First-principles data

Task: estimate the DD-PBE0 on HSE06 geometries result for an As–B defect pair (AsGa–BGa) in zinc-blende GaAs [#216] (charge +1, spin 1/2, about Cs symmetry, nucleus: Ga with 4 As at 2.45 to 2.46 Å, 10.52 Å from the atom with the most spin) (remark: the isotropic part lacks core polarization).
Answer: isotropic ⁶⁹Ga hyperfine coupling a 50.3 MHz and axial ⁶⁹Ga hyperfine coupling b (A∥ = a + 2b) 1.99 MHz

Q: What does HISS give for O-deficient site (V_O) with added S close to the a-HfO2/a-SiO2 interface (z = 0.3 Å into amorphous HfO2, with z = 0 at interface 1) (remark: one site in one model; a lower structure may be missing; the passivant doesn't stay bonded at the defect; includes a wider rearrangement of the stack; an unsure charge correction; not checked against measurements)?
A: The binding energy (positive if bound) relative to a free S atom (Fermi level at the VBM of amorphous HfO2) is 9.98 eV.